Computed values

monoclinic ordered Si0.375Ge0.625 in Cm, no. 8, (001) in-plane biaxial strain of +1.5% by GFN1-xTB (tight binding) (remark: doubtful: the gap is so narrow that the bands may be crossed or inverted) -> calculated smallest direct gap 0.136 eV
TaW in Cmmm by RPBE -> density of states within about 0.2 eV of the Fermi level 0.720 states/eV per atom, mean Fermi velocity 6.543 10⁵ m/s
monoclinic SnVSe4 in P2/m, no. 10, under uniaxial strain of -4.5% in the [010] direction, other dimensions fixed by rVV10 -> mean distance to the nearest neighbour 2.567 Å, shortest distance from V to its first shell of neighbours 2.524 Å, longest distance from V to its first shell of neighbours 2.532 Å
orthorhombic B2NP in Cmm2, no. 35 by HSE06@PBE -> calculated band gap 1.42 eV
rhombohedral ZnCa3O4 in R-3m, no. 166 by DFT (LDA) -> hole mass (harmonic mean over directions) 0.845 m_e, shear modulus (Hill average) 59.48 GPa, Young's modulus (Hill average) 156.2 GPa, energy relative to the Imm2 structure -108.6 meV/atom, Poisson's ratio (Hill average) 0.313
trigonal BiSbTe3 in P3m1, no. 156 by r2SCAN+D3(BJ) -> lattice constant a 4.337 Å, lattice constant c 31.12 Å, density 7.013 g/cm³, mean distance to the nearest neighbour 3.064 Å, shortest distance from Sb to its first shell of neighbours 3.008 Å, longest distance from Sb to its first shell of neighbours 3.173 Å
trigonal PbMgAs2 in P3m1, no. 156 by DFT (LDA) -> density of states within about 0.2 eV of the Fermi level 0.121 states/eV per atom
tetragonal AlIn2PAs2 in I-4m2, no. 119 by DFT-PBE -> transverse speed of sound in a polycrystal 2.629 km/s, elastic Debye temperature 292.6 K